DFT results

PET-OMat-S (machine-learned potential) predicts that triclinic RuZr3Hf3S (space group P1, no. 1) has a bulk modulus of 116 GPa. DFT-r2SCAN predicts that cubic AlSc3N4 (space group P-43m, no. 215) has a ΘD (elastic) of 564.1 K. GAM gives the (110) surface of Y5Ir4Ni (space group P4/mmm) (7.1 Å film) (remark: doubtful: it includes the strain energy of another functional's geometry) a γ_surf of 1.4 J/m². PBEsol+DMFT gives As substituting for O (2-fold site) in ZnMoO4 (space group P2/c) (1 in 16) a highest long-lived on-site d-electron moment in the paramagnetic (PM) phase of 0.848 μB and a largest unscreened (instantaneous) d-shell local moment of 1.692 μB. HSEsol gives a neutral Ge-on-Pt antisite (5-fold site) in La2Pt3InGe4 (space group P-4m2) (30-atom cell) a mean density of states in a window of roughly ±0.4 eV centred on EF of 0.229 states/eV per atom. vdW-DF3-opt1 gives a He_{i}[0] center in hexagonal close-packed barium (36-atom cell, chemical potentials of the pure elements) (remark: doubtful: it includes the strain energy of another functional's geometry) an E_form of 0.7 eV. DFT-HSE06 predicts that a C_{i}[0] center in cubic GaNi2Mg3 (space group Fd-3m, no. 227) (periodic cell with 24 atoms) has a mean density of states in a window of roughly ±0.4 eV centred on EF of 0.308 states/eV per atom. DFT-r2SCAN predicts that a Pb_{Ge} center (site 2 of 3) in tetragonal Ni3CuY2Ge4 (space group P-4m2, no. 115) (1-in-12 replacement) has a substitution energy of 1.7 eV. DFT-PBEsol predicts that an orthorhombic GaCu2Y2(110) slab (space group Cmmm, no. 65) (11.6 Å thick film) has a work function of 3.1 eV. DFT-HSE06 gives rhombohedral Ga3AlIr4Ba8 (space group R3m, no. 160) a heat of formation of -0.4 eV per atom. DFT-PBEsol predicts that a hexagonal SnTi2N(11-20) slab (space group P6_3/mmc, no. 194) (4.7 Å thick film) has a mean density of states in a window of roughly ±0.2 eV centred on EF of 0.813 states/eV per atom. r2SCAN+D4 gives trigonal Al3Cu2Ag3 (space group P3m1, no. 156) a theoretical electronic band gap of 0.0 eV. DFT-PBEsol gives a sheet of TaHf2Se6 a work function of 5.0 eV. DFT-r2SCAN predicts that a Sr_{Rb} center in rhombohedral CuK2RbCs2Sb2 (space group R-3m, no. 166) (1-in-4 replacement) has a length of lattice vector a of 6.259 angstrom, a unit-cell parameter c of 28.44 angstrom and a relative change in volume per atom of 2.143 %. PET-OMat-S (machine-learned potential) predicts that LaTiIr2Ga (space group I-4m2) has a bulk modulus of 131 GPa. DFT-PBEsol gives a CrB-type vanadium monoboride(100) slab (9.0 Å thick film) a mean density of states in a window of roughly ±0.2 eV centred on EF of 0.689 states/eV per atom. MACE-MPA-0+D3(BJ) (machine-learned potential) gives the (10-10) surface of SrCeN2 (space group R-3m) (10.4 Å film) a γ_surf of 1.9 J/m². DFT (LDA) gives orthorhombic Pb2Sb2O4ICl (space group Amm2, no. 38) a heat of formation of -1.3 eV per atom. MACE-MPA-0 (machine-learned potential) predicts that rhombohedral SnPbSSe (space group R-3m, no. 166) has a shear modulus (VRH average) of 21.59 GPa, a Young's modulus (Voigt–Reuss–Hill average) of 56.32 GPa, a c11 of 75.53 GPa, a c12 of 29.00 GPa, a c13 of 39.35 GPa and a c33 of 64.88 GPa. DFT-PBEsol gives an O_{i}[0] center in cubic ZnMo3 (space group Pm-3n, no. 223) (periodic cell with 32 atoms) a mean density of states in a window of roughly ±0.4 eV centred on EF of 0.654 states/eV per atom. DFT-PBEsol gives an Al_{i}[0] center in hexagonal AlBa3N3 (space group P6_3/m, no. 176) (periodic cell with 42 atoms) a net spin magnetization integrated over the cell of 1 μB and a largest atomic spin magnetic moment of 0.022 μB. DFT-PBEsol gives a cubic NiSc(110) slab (space group Pm-3m, no. 221) (8.8 Å thick film) a theoretical electronic band gap of 0.0 eV. DFT-r2SCAN predicts that triclinic In3Pt7 (space group P-1, no. 2) has a length of lattice vector a of 4.078 angstrom, a unit-cell parameter b of 5.726 angstrom and a unit-cell parameter c of 7.550 angstrom. DFT-r2SCAN predicts that tetragonal Zn2Pt4MgGe (space group P4/mmm, no. 123) has a length of lattice vector a of 4.039 angstrom and a unit-cell parameter c of 7.226 angstrom.